| Formula | Case | Method | Remark | Result |
|---|---|---|---|---|
| reaction Ru(dmpd)2(g) + 39/2 O2(g) → Ru(s) + 14 CO2(g) + 11 H2O(g) | dmpd: 2,4-dimethylpentadienyl | RPBE//rev-vdW-DF2 | this method missed its lab check, putting depositions too far uphill | ZPE-uncorrected reaction energy (electronic energies only) -80.04 eV; ΔG at 200 °C with each gas at 1 bar -82.40 eV; ΔG at 300 °C with each gas at 1 bar -82.99 eV; ΔG at 400 °C with each gas at 1 bar -83.58 eV |
| low-density a-InGaZnO4 model with ρ = 5.53 g·cm⁻³ | O atom (bonded to 1 In, 1 Ga and 2 Zn; 2.64 Å from the defect) at an O vacancy holding one H (charge +1; as H on metal; the missing O was bonded to 1 Ga and 3 Zn; nearest metals Ga at 1.9 Å, Zn at 2.1 Å, Zn at 2.7 Å, Zn at 3.3 Å and Zn at 3.4 Å) | HSE06 on r2SCAN geometries | such values missed their lab check; a learned potential made the glass | ¹⁷O quadrupole coupling constant (C_Q) 1.72 MHz |
| cubic boron phosphide | Ni at an interstitial site (Ni_i), electrically neutral, 1x10^20 defects/cc | PBEsol (partly with r2SCAN force constants) + T-matrix and Boltzmann transport | the same calculation in r2SCAN missed its lab check | drop in κ_lat at T = 300 K 58 %; increase in thermal resistivity at 300 K 2.8 m K/kW |
| the reaction Ta(NH)Br3* → TaBr3* + NH* on N-terminated ε-TaN(10-11) | - | harmonic transition-state theory on rev-vdW-DF2 | this method missed its lab check on barriers; the saddle has no imaginary mode on a rigid slab; the barrier may be too low, as DFT didn't follow the whole path | log10(kf/s⁻¹) at 200 °C 6.2; log10(kf/s⁻¹) at 300 °C 7.4; log10(kf/s⁻¹) at 400 °C 8.2; log10 of the reverse rate coefficient in s⁻¹ per surface site at 300 °C, for unit coverages of the reacting species 5.6 |